1. monoclinic Al₅Ca₂ [C2/m]: r2SCAN imaginary part of the interband dielectric function at 0.5 eV 48, imaginary part of the interband dielectric function at 0.75 eV 46, imaginary part of the interband dielectric function at 1 eV 31, imaginary part of the interband dielectric function at 1.25 eV 30, imaginary part of the interband dielectric function at 1.5 eV 26, imaginary part of the interband dielectric function at 2 eV 29
2. cubic AlCuNiCo [F4̄3m]: r2SCAN imaginary part of the interband dielectric function at 0.5 eV 61, imaginary part of the interband dielectric function at 0.75 eV 47, imaginary part of the interband dielectric function at 1 eV 45, imaginary part of the interband dielectric function at 1.25 eV 37, imaginary part of the interband dielectric function at 1.5 eV 25, imaginary part of the interband dielectric function at 2 eV 15
3. cubic ZnIrRhSi [F4̄3m]: r2SCAN imaginary part of the interband dielectric function at 0.5 eV 18, imaginary part of the interband dielectric function at 0.75 eV 22, imaginary part of the interband dielectric function at 1 eV 23, imaginary part of the interband dielectric function at 1.25 eV 22, imaginary part of the interband dielectric function at 1.5 eV 17, imaginary part of the interband dielectric function at 2 eV 16
4. tetragonal Zn₄Au₃AgSr₂ [P4̄m2]: r2SCAN imaginary part of the interband dielectric function at 3 eV 4.7, imaginary part of the interband dielectric function at 5 eV 4.8
5. monoclinic InAu₃Mg [P2₁/m]: r2SCAN imaginary part of the interband dielectric function at 3 eV 6.3, imaginary part of the interband dielectric function at 5 eV 4.1
6. hexagonal GdRb₂F₆ [P6̄2m]: r2SCAN imaginary part of the interband dielectric function at 3 eV 0.00, imaginary part of the interband dielectric function at 5 eV 0.00
7. tetragonal Fe₂SrBaO₆ [P4/mmm]: r2SCAN+U imaginary part of the interband dielectric function at 0.5 eV 5.3, imaginary part of the interband dielectric function at 0.75 eV 6.4, imaginary part of the interband dielectric function at 1 eV 8.2, imaginary part of the interband dielectric function at 1.25 eV 5.7, imaginary part of the interband dielectric function at 1.5 eV 4.0, imaginary part of the interband dielectric function at 2 eV 5.0
8. monoclinic NbHf₅N₆ [C2/m]: r2SCAN imaginary part of the interband dielectric function at 0.5 eV 15, imaginary part of the interband dielectric function at 0.75 eV 96, imaginary part of the interband dielectric function at 1 eV 97, imaginary part of the interband dielectric function at 1.25 eV 47, imaginary part of the interband dielectric function at 1.5 eV 23, imaginary part of the interband dielectric function at 2 eV 8.3
9. trigonal Sc₄CNS₂ [P3̄m1]: r2SCAN imaginary part of the interband dielectric function at 0.5 eV 10, imaginary part of the interband dielectric function at 0.75 eV 2.7, imaginary part of the interband dielectric function at 1 eV 0.01, imaginary part of the interband dielectric function at 1.25 eV 0.06, imaginary part of the interband dielectric function at 1.5 eV 1.4, imaginary part of the interband dielectric function at 2 eV 7.2
10. cubic Mn₂Mo [Fd3̄m]: r2SCAN imaginary part of the interband dielectric function at 0.5 eV 77, imaginary part of the interband dielectric function at 0.75 eV 51, imaginary part of the interband dielectric function at 1 eV 45, imaginary part of the interband dielectric function at 1.25 eV 44, imaginary part of the interband dielectric function at 1.5 eV 41, imaginary part of the interband dielectric function at 2 eV 32
11. Zn7Ga5 [C2/m]: r2SCAN imaginary part of the interband dielectric function at 3 eV 8.6, imaginary part of the interband dielectric function at 5 eV 1.4
12. ZrNi3Si2 [P6/mmm]: r2SCAN imaginary part of the interband dielectric function at 3 eV 12, imaginary part of the interband dielectric function at 5 eV 8.9
13. Ca3Au2Si3 [Cmcm]: r2SCAN imaginary part of the interband dielectric function at 0.5 eV 22, imaginary part of the interband dielectric function at 0.75 eV 17, imaginary part of the interband dielectric function at 1 eV 16, imaginary part of the interband dielectric function at 1.25 eV 18, imaginary part of the interband dielectric function at 1.5 eV 14, imaginary part of the interband dielectric function at 2 eV 16
14. tetragonal Zn₂Zr₉Hf [P4/mmm]: r2SCAN imaginary part of the interband dielectric function at 0.5 eV 98, imaginary part of the interband dielectric function at 0.75 eV 81, imaginary part of the interband dielectric function at 1 eV 58, imaginary part of the interband dielectric function at 1.25 eV 47, imaginary part of the interband dielectric function at 1.5 eV 35, imaginary part of the interband dielectric function at 2 eV 20
15. hexagonal Al₃Ir₂Y [P6/mmm]: r2SCAN imaginary part of the interband dielectric function at 3 eV 9.8, imaginary part of the interband dielectric function at 5 eV 10
16. AgTi4S8 [F-43m]: r2SCAN imaginary part of the interband dielectric function at 3 eV 5.8, imaginary part of the interband dielectric function at 5 eV 9.1
17. monoclinic Ag₄Pt [C2/m]: r2SCAN imaginary part of the interband dielectric function at 3 eV 7.7, imaginary part of the interband dielectric function at 5 eV 4.5
18. rhombohedral Sn₂Ag₂Mg₂La [R3̄m]: r2SCAN imaginary part of the interband dielectric function at 3 eV 20, imaginary part of the interband dielectric function at 5 eV 4.9
19. BaSrAuAl [R3m]: r2SCAN+rVV10 imaginary part of the interband dielectric function at 0.5 eV 53, imaginary part of the interband dielectric function at 0.75 eV 41, imaginary part of the interband dielectric function at 1 eV 34, imaginary part of the interband dielectric function at 1.25 eV 23, imaginary part of the interband dielectric function at 1.5 eV 15, imaginary part of the interband dielectric function at 2 eV 8.8
20. Pt2TeSe [R3m]: r2SCAN+rVV10 imaginary part of the interband dielectric function at 3 eV 8.4, imaginary part of the interband dielectric function at 5 eV 6.5
21. trigonal Sc₂SrS₃ [P3̄m1]: r2SCAN imaginary part of the interband dielectric function at 0.5 eV 9.0, imaginary part of the interband dielectric function at 0.75 eV 3.8, imaginary part of the interband dielectric function at 1 eV 40, imaginary part of the interband dielectric function at 1.25 eV 18, imaginary part of the interband dielectric function at 1.5 eV 7.4, imaginary part of the interband dielectric function at 2 eV 2.0
22. rhombohedral SnPd₆Ba₂As [R3̄m]: r2SCAN imaginary part of the interband dielectric function at 0.5 eV 34, imaginary part of the interband dielectric function at 0.75 eV 35, imaginary part of the interband dielectric function at 1 eV 20, imaginary part of the interband dielectric function at 1.25 eV 14, imaginary part of the interband dielectric function at 1.5 eV 16, imaginary part of the interband dielectric function at 2 eV 15
23. La2MnZnN [P4/mmm]: r2SCAN imaginary part of the interband dielectric function at 3 eV 7.7, imaginary part of the interband dielectric function at 5 eV 5.9
24. orthorhombic Al₃ZnCa₄ [Pmm2]: r2SCAN imaginary part of the interband dielectric function at 0.5 eV 34, imaginary part of the interband dielectric function at 0.75 eV 30, imaginary part of the interband dielectric function at 1 eV 30, imaginary part of the interband dielectric function at 1.25 eV 29, imaginary part of the interband dielectric function at 1.5 eV 23, imaginary part of the interband dielectric function at 2 eV 12